Simulation summary

| formula | space group | system | theory | remark | ΔEf relative to the most stable H site (Al-rich limit set by E_f = 0 for a native defect) [eV] | ΔEf relative to the most stable H site (Nb-rich limit set by E_f = 0 for a native defect) [eV] | E_f − E_f,min for H sites at mid-range chemical potentials [eV] |
|---|---|---|---|---|---|---|---|
| Al3Nb | I4/mmm | interstitial H next to a vacancy of Nb, D022 structure | DFT (PBEsol) | not checked against measurements | 0.00 | 2.80 | 1.27 |